First-principles data

Formula; Case; Functional; Remark; Result
the gas-phase reaction Hdmap → CH3N(CH3)CH2CHCH2 + H2O; Hdmap: 1-dimethylamino-2-propanol; CCSD(T)//PBE0-D3(BJ); not checked against measurements; ΔH_r(T = 298 K) 62.2 kJ/mol
amorphous oxide with a metal composition of In:Ga:Zn = 1:1:2; "O atom (neighbours Zn at 1.90 Å (which has 3 O), Zn at 2.01 Å (4 O), Zn at 2.05 Å (4 O), In at 2.26 Å (5 O); 2.4 Å from the defect) at an O vacancy (charge +1; the missing O was bonded to 1 In, 1 Ga and 2 Zn; nearest metals Zn at 1.8 Å, Zn at 2.1 Å, In at 2.1 Å, Ga at 2.4 Å and Zn at 3.5 Å)"; LAK on r²SCAN geometries; "not checked against measurements; a learned potential made the glass; it may ionize in a larger cell; this form is never the stable one in HSE06"; "one-third of the trace of the ¹⁷O hyperfine tensor -77.0 MHz; ¹⁷O hyperfine principal value (smallest in magnitude) -64.0 MHz; ¹⁷O hyperfine principal value (intermediate in magnitude) -64.0 MHz; largest-magnitude principal value of the ¹⁷O hyperfine tensor -103 MHz"
gaseous Te2; name: ditellurium; r²SCAN-D4//ωB97X-D3(BJ); this method's mean absolute error is over its lab check's limit; adiabatic electron affinity EA_ad 2.06 eV
C solute at the Σ13(510)[001] symmetric tilt grain boundary of fcc Cu; GB solute coverage = 1.02 atoms nm⁻²; PBEsol; the same calculation in r2SCAN missed its lab check; segregation energy at the most stable site, relative to the most stable site in bulk Cu (negative = bound) -0.98 eV
the gas-phase reaction AlH2(iBu) → AlH3 + Me2C=CH2; -; PBE0-D3(BJ); not checked against measurements; "298 K reaction enthalpy 112.8 kJ/mol; ΔS of reaction at T = 298 K and p = 1 bar 142 J/(mol K)"
the reaction Al(CH3CH(CH2)CH3)2(hfac)* → Al(CH3CH(CH2)CH3)2* + hfac* on Al-terminated θ-CuAl2(001); hfac: hexafluoroacetylacetonate; RPBE//rev-vdW-DF2; "this method puts whole depositions too far uphill; the surface itself rearranges"; reaction energy at infinite separation of the adsorbed species 0.04 eV
amorphous InGaZnO4 (a-InGaZnO4); "In atom (bonded to 6 O; 3.68 Å from the defect) at an O vacancy holding two H (charge +2; as one H on metal and a hydroxyl; the missing O was bonded to 2 Ga and 1 Zn; nearest metals Ga at 2.0 Å, Zn at 2.1 Å, Ga at 2.5 Å, Ga at 3.1 Å and In at 3.4 Å)"; HSE06 on r²SCAN geometries; "such values missed their lab check, which had only other elements; a learned potential made the glass"; QCC C_Q for In-115 219 MHz
gaseous ScCl2(NEtMe); name: dichloro(ethylmethylamido)scandium; ωB97X-D3(BJ); -; "distance between the central Sc atom and a coordinating Cl atom 2.314 Å; Sc–N distance 1.929 Å; angle subtended at Sc by two Cl atoms 126 °; ∠Cl–Sc–N 117 °"
non-crystalline Al3O3N; reaction Al-O + H2O → Al-OH + H-O of one molecule with one Al-O bond, one reaction site chosen for its low-lying saddle point, scissile bond 1.85 Å, target Al with a first shell of 4 O and 1 N, leaving O shared by 3 Al at 132° and 139° to the scissile bond; PBE0-D3(BJ) on r²SCAN+rVV10 geometries; a learned potential made the glass; "calculated supercell bandgap at the Γ point prior to insertion of the molecule 5.35 eV; calculated cell bandgap at the Γ point with the molecule adjacent, prior to reaction 5.29 eV; calculated Γ-point electronic gap of the cell in the reaction's final state 5.49 eV"
gaseous SnMeF2; name: difluoro(methyl)tin; ωB97X-D3(BJ); -; "Sn Hirshfeld charge 0.62 e; Hirshfeld partial charge on the methyl (Me) ligand 0.00 e; charge on each fluorine atom by Hirshfeld partitioning -0.31 e; Sn Hirshfeld spin population 0.63; spin population on the CH₃ ligand from Hirshfeld analysis 0.25; Hirshfeld spin density on each fluorine atom 0.06"
low quartz (silicon dioxide); Fe-on-Si substitution, charge -1, spin 5/2, about C2 symmetry, nucleus: Si with 4 O at 1.58 to 1.63 Å, 3.15 Å from the atom with the most spin, mean of 2 alike; HSE06; -; "integrated spin magnetization in the atom's Voronoi volume 0.014 electrons; site-projected net spin of s character (PAW sphere) 0.003 electrons; l = 1 component of the spin population in the atom's PAW sphere 0.006 electrons; integrated d spin density inside the atomic PAW sphere 0.005 electrons"
a-Al2O3 slab with 7.2 surface OH per nm²; trimethylgallium adsorbed, 1.11 nm² surface unit cell; r²SCAN+rVV10; "not checked against measurements; includes a surface proton's move; one patch of a glass that a learned potential made; the slab has a lower form"; energy of molecular adsorption, with negative values meaning bound -1.35 eV
bare Cu2O(111) surface; ligand transfer O* + SOCl2 → O-SOCl* + Cl*, which hands Cl to a top Cu atom (originally bonded to 1 O), surface unit cell of 1.24 nm²; r²SCAN+rVV10; -; "ΔZPE of adsorption before reaction 0.02 eV; reaction ZPE change, ΔZPE_rxn (product minus separated reactants) 0.02 eV"
the reaction CH3C(CH2)OH* → CH3C(CH)OH* + H* on Ru(0001); -; rev-vdW-DF2; this method missed its lab check; "activation energy (E_a) relative to the adsorbed reactant state 0.23 eV; E_TS − E(gas-phase reactant) -1.33 eV"
wurtzite AlN co-doped with Zn (8.33% of cation sites) and Si (8.33% of cation sites); (0001) epitaxial film, -3% biaxial strain, alloy modeled by one Al40Zn4Si4N48 SQS; LDA; not checked against measurements; "unit-cell edge length a 2.992 Å; unit-cell parameter c 5.044 Å"
a-HfO2 slab with 6.7 surface OH per nm²; "reaction O-[C3H9Si]* + Hf(NMe2)4 → O-Hf(NMe2)3* + [C3H9Si]NMe2 (Hf(NMe2)4 = tetrakis(dimethylamido)hafnium) at a full inhibitor layer of (dimethylamino)trimethylsilane (bound by SiMe3(NMe2) + H* → SiC3H9* + C2H7N; 2.5 per nm²), less one molecule per cell,, 1.19 nm² periodic slab, gas held at 10 Pa"; transition-state theory on optB88-vdW//r²SCAN+rVV10; "not checked against measurements; from a constrained structure, not a true saddle; one patch of a glass that a learned potential made; other bonds change too; with estimated vibrations"; base-10 logarithm of the unimolecular rate constant from the adsorbed state in s⁻¹ at 250 °C -8.3